DFT results

crystal & system & method & remark & result \\
\hline
third transition state in the aqueous cleavage of the Si-C bond of SiF3-CH3 (a cluster model of a low-k organosilicate) by water & 2 further explicit waters, in pure water, associative path; at this point: Si-C breaks and 2 H transfers & ωB97M-V/SMD//B3LYP-D4 & - & Si–C(leaving group) Wiberg bond index 0.45; IAO partial charge of the central Si 1.99 e; IAO charge on the leaving C -0.88 e \\
intermediate in the aqueous cleavage of the Si-C bond of SiF3-CH2SiH3 (a cluster model of SiC or SiCO) by HF & 3 further explicit waters, etchant at 1 mol/L, associative path; at this point: adduct & ωB97M-V/SMD//B3LYP-D4 & - & Si–C(leaving group) Wiberg bond index 0.76; IAO partial charge of the central Si 1.96 e; IAO charge on the leaving C -1.14 e \\
second transition state in the aqueous cleavage of the Si-C bond of SiF3-CH3 (a cluster model of a low-k organosilicate) by NH2O⁻ & 3 further explicit waters, etchant at 1 mol/L, associative path; at this point: Si-O forms and H transfer & ωB97M-V/SMD//B3LYP-D4 & - & Si–C(leaving group) Wiberg bond index 0.69; IAO partial charge of the central Si 1.81 e; IAO charge on the leaving C -0.92 e; Wiberg bond index of the forming Si–O bond 0.50 \\
first transition state in the aqueous cleavage of the Si-C bond of Si(OH)2F-CH2SiH3 (a cluster model of SiC or SiCO) by acid hydrolysis with H3O⁺ & 3 further explicit waters, etchant at 1 mol/L, direct path with no adduct; at this point: H transfer & ωB97M-V/SMD//B3LYP-D4 & - & Si–C(leaving group) Wiberg bond index 0.55; IAO partial charge of the central Si 1.98 e; IAO charge on the leaving C -1.13 e \\
the third transition state in the aqueous cleavage of the Si-C bond of SiF3-CH3 (a cluster model of a low-k organosilicate) by F⁻ with NH4⁺ & 3 further explicit waters, etchant at 1 mol/L, its parts already together, associative path; at this point: Si-C breaks and H transfer & ωB97M-V/SMD//B3LYP-D4 & - & Si–C(leaving group) Wiberg bond index 0.38; IAO partial charge of the central Si 1.97 e; IAO charge on the leaving C -0.91 e \\
first transition state in the aqueous cleavage of the Si-C bond of Si(CH2SiH3)(OH)2-CH2SiH3 (a cluster model of SiC or SiCO) by acid hydrolysis with H3O⁺ & 3 further explicit waters, etchant at 1 mol/L, direct path with no adduct; at this point: H transfer & ωB97M-V/SMD//B3LYP-D4 & - & Si–C(leaving group) Wiberg bond index 0.55; IAO partial charge of the central Si 1.76 e; IAO charge on the leaving C -1.12 e \\
second transition state in the aqueous oxidation of the Si-C bond of Si(OH)3-CH3 (a cluster model of a low-k organosilicate) by peracetic acid & 3 further explicit waters, etchant at 1 mol/L, multistep oxidation; at this point: C-O forms, Si-C breaks, O-O breaks and H transfer & ωB97M-V/SMD//B3LYP-D4 & probably too high, as this functional overestimates saddles with a long O-O bond & Si–C(leaving group) Wiberg bond index 0.51; IAO partial charge of the central Si 1.81 e; IAO charge on the leaving C -0.80 e \\
the first transition state in the aqueous cleavage of the Si-C bond of Si(OH)3-CH2SiH3 (a cluster model of SiC or SiCO) by F⁻ & 4 further explicit waters, etchant at 1 mol/L, associative path; at this point: Si-F forms & ωB97M-V/SMD//B3LYP-D4 & - & Si–C(leaving group) Wiberg bond index 0.76; IAO partial charge of the central Si 1.81 e; IAO charge on the leaving C -1.11 e; Wiberg bond index of the forming Si–F bond 0.22 \\
aqueous SiF-CH2 at a corner of the cage Si4(CH2)6, whose other corners bear H & before any attack on the bond shown by the dash & ωB97M-V/SMD//B3LYP-D4 & - & Si–C(leaving group) Wiberg bond index 0.82; IAO partial charge of the central Si 1.64 e; IAO charge on the leaving C -1.11 e; E_HOMO -9.759 eV; ε_LUMO (orbital may be diffuse) 0.797 eV \\
SiF3-CH3(aq) & before any attack on the bond shown by the dash & ωB97M-V/SMD//B3LYP-D4 & - & Si–C(leaving group) Wiberg bond index 0.85; IAO partial charge of the central Si 2.04 e; IAO charge on the leaving C -0.97 e; E_HOMO -12.514 eV; ε_LUMO (orbital may be diffuse) 0.850 eV \\
the first transition state in the aqueous cleavage of the Si-C bond of Si(OH)3-CH2OH (a cluster model of a low-k film, as made or after a plasma) by HF2⁻ & 3 further explicit waters, etchant at 1 mol/L, associative path; at this point: Si-F forms & ωB97M-V/SMD//B3LYP-D4 & - & Si–C(leaving group) Wiberg bond index 0.77; IAO partial charge of the central Si 1.79 e; IAO charge on the leaving C -0.46 e; Wiberg bond index of the forming Si–F bond 0.19 \\
first transition state in the aqueous cleavage of the Si-C bond of SiF3-CH3 (a cluster model of a low-k organosilicate) by HF2⁻ & 2 further explicit waters, etchant at 1 mol/L, associative path; at this point: Si-F forms and H transfer & ωB97M-V/SMD//B3LYP-D4 & - & Si–C(leaving group) Wiberg bond index 0.84; IAO partial charge of the central Si 2.01 e; IAO charge on the leaving C -0.95 e; Wiberg bond index of the forming Si–F bond 0.07 \\
the second transition state in the aqueous cleavage of the Si-C bond of SiF3-CH3 (a cluster model of a low-k organosilicate) by acid hydrolysis with H3O⁺ & 1 further explicit water, etchant at 1 mol/L, associative path; at this point: Si-O forms, Si-C breaks and H transfer & ωB97M-V/SMD//B3LYP-D4 & - & Si–C(leaving group) Wiberg bond index 0.49; IAO partial charge of the central Si 2.03 e; IAO charge on the leaving C -0.89 e; Wiberg bond index of the forming Si–O bond 0.03 \\
first intermediate in the aqueous cleavage of the Si-C bond of Si(OSiH3)2(OH)-CH3 (a cluster model of a low-k organosilicate) by acid hydrolysis with H3O⁺ & 3 further explicit waters, etchant at 1 mol/L, dissociative path; at this point: with the bond broken and nothing in its place & ωB97M-V/SMD//B3LYP-D4 & - & Si–C(leaving group) Wiberg bond index 0.04; IAO partial charge of the central Si 1.95 e; IAO charge on the leaving C -0.68 e \\
the transition state in the aqueous cleavage of the Si-C bond of Si(CH3)3-CH3 (a cluster model of a low-k organosilicate) by OH⁻ & 3 further explicit waters, etchant at 1 mol/L, direct path with no adduct; at this point: Si-O forms, Si-C breaks and 2 H transfers & ωB97M-V/SMD//B3LYP-D4 & - & Si–C(leaving group) Wiberg bond index 0.23; IAO partial charge of the central Si 1.49 e; IAO charge on the leaving C -1.02 e; Wiberg bond index of the forming Si–O bond 0.56 \\
first transition state in the aqueous cleavage of the Si-C bond of SiF3-CH3 (a cluster model of a low-k organosilicate) by acid hydrolysis with H3O⁺ & 4 further explicit waters, etchant at 1 mol/L, associative path; at this point: Si-O forms and H transfer & ωB97M-V/SMD//B3LYP-D4 & - & Si–C(leaving group) Wiberg bond index 0.81; IAO partial charge of the central Si 1.93 e; IAO charge on the leaving C -0.94 e; Wiberg bond index of the forming Si–O bond 0.39 \\